elementary step cyclo[C(C(C)(CH3))CHCC(C)CHCH]* -> cyclo[C(C(C)(CH2))CHCC(C)CHCH]* + H* on the Ru(10-11) surface / harmonic transition-state theory on r2SCAN+rVV10//rev-vdW-DF2 (remark: the same calculation in rev-vdW-DF2 missed its lab check on barriers) / log10 of the forward rate constant in s⁻¹ at 200 °C 5.7 / log10 of the forward rate constant in s⁻¹ at 300 °C 7.0 / log10 of the forward rate constant in s⁻¹ at 400 °C 7.9 / log10 of the reverse rate coefficient in s⁻¹ per surface site at 300 °C, for unit coverages of the reacting species 5.4
hydrogen-assisted abstraction MoO2Br2* + H* → MoO2Br* + HBr* on Mo(110) precovered with 5.3 H per nm², 1.12 nm² cell / harmonic transition-state theory on r2SCAN+rVV10//rev-vdW-DF2 (remark: the same calculation in rev-vdW-DF2 missed its lab check on clean surfaces' barriers; it may split as it lands; no saddle, and the path may rise further; may be too fast, as any rise to the separated fragments isn't counted) / log10 of the forward rate constant in s⁻¹ at 200 °C, per site at unit coverages -14.0 / log10 of the forward rate constant in s⁻¹ at 300 °C, per site at unit coverages -9.1 / log10 of the forward rate constant in s⁻¹ at 400 °C, per site at unit coverages -5.6